DFT results

| Crystal | Case | Theory | Remark | Result |
|---|---|---|---|---|
| α-cristobalite SiO₂ (101) with silanol number α_OH = 4.9 nm⁻² (single silanols) | C atom (in a molecule with no bond to the surface; bonded to O and 2 C; one of 2 alike) of intact adsorbed acetylacetone (enol), adsorption density 0.61 nm⁻² | PBEsol ΔSCF on r2SCAN+rVV10 geometries | its lab check passed, but had no case like this | C 1s core-level binding energy (CLBE, from the surface's pre-adsorption vacuum level, aligned to one measured peak) 293.11 eV |
| O(2×2)/Ru(0001) surface with hcp-site O at 1/4 ML coverage | C atom (bonded to H, N and 2 C; one of 2 alike) of intact adsorbed SiH3(NiPr2), adsorption density 0.99 nm⁻² | PBEsol ΔSCF on r2SCAN+rVV10 geometries | its lab check passed, but had no case like this; at best metastable, as a reacted form is lower; the hole is probably overscreened in this small cell | binding energy of the C 1s photoemission line (zero at the Fermi level, calibrated using one measured line) 285.72 eV |
| adsorbate-free Mo(110) | C atom (bonded to 3 H and Pt, and to Mo of the surface) of intact adsorbed Pt(MeCp)Me3, adsorption density 0.89 nm⁻² | RPBE ΔSCF on r2SCAN+rVV10 geometries | its lab check passed, but had no case like this; partly dissociated, with a bond stretched by over 18% | binding energy of the C 1s photoemission line (zero at the Fermi level, calibrated using one measured line) 283.76 eV |
| hydroxylated monoclinic HfO2(-111), with 2.3 terminal OH and 2.3 bridging OH per nm² | C atom (bonded to H and 2 C) of intact adsorbed hexafluoroacetylacetone (enol), coverage 0.76 per nm² | PBEsol ΔSCF on r2SCAN+rVV10 geometries | its lab check passed, but had no case like this; at best metastable, as a reacted form is lower; a bond of the surface opens | C 1s core-level binding energy (CLBE, from the surface's pre-adsorption vacuum level, aligned to one measured peak) 289.68 eV |
| Ir(111)-(2×2)-O (θ = 1/4, fcc sites) | C atom (bonded to 3 H and N; C-N 1.36 Å; one of 2 alike) of intact adsorbed HfCp(NMe2)3, adsorption density 0.98 nm⁻² | RPBE ΔSCF on r2SCAN+rVV10 geometries | its lab check passed, but had no case like this | binding energy of the C 1s photoemission line (zero at the Fermi level, calibrated using one measured line) 284.69 eV |
| p(2×2) asymmetric-dimer reconstruction of clean Si(100) | C atom (in CH3Cl2Si; bonded to 3 H and Si) of reacted SiMeCl3 (split into CH3Cl2Si (on Si) and Cl (on Si)), adsorption density 0.85 nm⁻² | PBEsol ΔSCF on r2SCAN+rVV10 geometries | its lab check passed, but had no case like this; other products may be lower | C 1s core-level binding energy (CLBE, from the surface's pre-adsorption vacuum level, aligned to one measured peak) 289.40 eV |
| clean (0001)-oriented α-Al₂O₃ surface | C atom (in C2H5Al; bonded to 2 H, C and Al) of reacted AlEt3 (split into C2H5Al (on O) and 2 × C2H5 (on Al)), adsorption density 0.73 nm⁻² | PBEsol ΔSCF on r2SCAN+rVV10 geometries | its lab check passed, but had no case like this; other products may be lower | C 1s core-level binding energy (CLBE, from the surface's pre-adsorption vacuum level, aligned to one measured peak) 288.26 eV |